First-principles data

Sr2Ag3US6 [C2/m] | DFT-r2SCAN | minimum Ag–S interatomic distance 2.52 Å | minimum U–S interatomic distance 2.63 Å | minimum Sr–S interatomic distance 2.95 Å
BaAu2SnGe [P4/nmm] | DFT-r2SCAN | minimum Au–Ge interatomic distance 2.66 Å | minimum Au–Sn interatomic distance 2.78 Å | minimum Ba–Ge interatomic distance 3.55 Å
FrTaN2 [Fd-3m] | DFT-r2SCAN | minimum Ta–N interatomic distance 1.93 Å | minimum Fr–N interatomic distance 3.70 Å
Na4Ag3Br8 [C2/m] | r2SCAN+rVV10 | minimum Ag–Br interatomic distance 2.71 Å | minimum Na–Br interatomic distance 2.81 Å
C12H11N3OS [P-1] | r2SCAN+rVV10 | minimum H–N interatomic distance 1.03 Å | minimum C–H interatomic distance 1.08 Å | minimum C–O interatomic distance 1.24 Å | minimum C–N interatomic distance 1.30 Å | first-neighbor distance r(C–C) 1.37 Å | minimum C–S interatomic distance 1.71 Å
Cr2S2BrCl [Pmm2] | r2SCAN+rVV10 | minimum Cr–Cl interatomic distance 2.37 Å | minimum Cr–S interatomic distance 2.38 Å | minimum Cr–Br interatomic distance 2.49 Å
Na4Sm3BiSe8 [R-3m] | r2SCAN+rVV10 | minimum Sm–Se interatomic distance 2.92 Å | minimum Bi–Se interatomic distance 2.93 Å | minimum Na–Se interatomic distance 3.01 Å
Sc2Rh2Zn [Immm] | DFT-r2SCAN | minimum Rh–Zn interatomic distance 2.52 Å | minimum Sc–Rh interatomic distance 2.69 Å
defect stannite ZnGa2Se4 [I-42m] | DFT-r2SCAN | minimum Ga–Se interatomic distance 2.43 Å | minimum Zn–Se interatomic distance 2.46 Å
Sc2TiZn6 [P6/mmm] | DFT-r2SCAN | first-neighbor distance r(Zn–Zn) 2.45 Å | minimum Ti–Zn interatomic distance 2.89 Å | minimum Sc–Zn interatomic distance 2.93 Å
Hf3Co8Au [P3m1] | DFT-r2SCAN | first-neighbor distance r(Co–Co) 2.38 Å | minimum Hf–Co interatomic distance 2.75 Å | minimum Co–Au interatomic distance 2.82 Å
Cs3Pr2HoSe6 [C2/m] | r2SCAN+rVV10 | minimum Ho–Se interatomic distance 2.88 Å | minimum Pr–Se interatomic distance 2.99 Å | minimum Cs–Se interatomic distance 3.56 Å